DFT results

formula & symmetry & case & functional & optical reflectance for 589 nm light [%] & refractive index at 589 nm & extinction coefficient κ (λ = 589 nm) & refractive index at 193 nm & extinction coefficient κ (λ = 193 nm) & experiment \\
\hline
tetragonal Co-Ni-Al compound CoNiAl$_2$ & I4/mmm & - & DFT (PBEsol) & 40.73 & 2.364 & 2.154 & 1.996 & 2.465 & - \\
Al$_2$MgO$_4$ spinel & - & - & r2SCAN+D3(BJ) & 6.500 & 1.684 & 0.000 & 1.990 & 0.068 & refractive index = 1.72 (cubic spinel, ceramic) \\
ZnO & P3m1 & +2.4% uniaxial strain along [11-20], other dimensions held & hybrid DFT (HSE06) & 12.19 & 2.073 & 0.000 & 1.892 & 0.350 & unstrained ZnO (zincite, P63mc): refractive index = 2 \\
Cr4Mo3 & C2/m & +2.25% biaxial strain in the (001) plane & BEEF-vdW & 65.42 & 3.890 & 4.592 & 0.691 & 2.685 & - \\
tetragonal Ta-Rh-Au compound TaRhAu & I4mm & (001) biaxial strain, ε$_∥$ = -3.6%, ε$_⊥$ = 0 & DFT (r2SCAN) & 45.04 & 4.291 & 1.798 & 1.546 & 2.511 & - \\
tetragonal FeGe$_2$ (iron germanide) & I4/mcm & uniaxial strain ε = -0.75% along [001] & DFT (PBEsol) & 49.90 & 3.797 & 2.703 & 1.207 & 3.091 & - \\
B2 RuTi & - & - & SCAN & 59.32 & 5.812 & 3.279 & 0.884 & 2.930 & - \\
hexagonal Gd$_3$NiAl$_3$Ge$_2$ (gadolinium nickel aluminum germanide) & P$\bar{6}$2m & - & DFT (r2SCAN) & 50.91 & 3.940 & 2.775 & 1.264 & 2.209 & - \\
tetragonal CsCd4N2As & P4/mmm, no. 123 & same cell size and shape as CsZn4N2As & DFT (r2SCAN) & 33.91 & 3.742 & 0.401 & 1.450 & 1.619 & - \\
AlB3N3As & P-6m2 & - & r2SCAN-L & 26.53 & 3.042 & 0.474 & 2.438 & 1.898 & - \\
tetragonal RuTa & - & biaxially strained by -1% in the (100) plane & TM & 50.30 & 4.100 & 2.643 & 1.345 & 3.251 & - \\
Ru2NiAl3 & P4/mmm & on the lattice of Fe2NiAl3 & DFT (r2SCAN) & 51.52 & 1.741 & 2.618 & 2.083 & 1.327 & - \\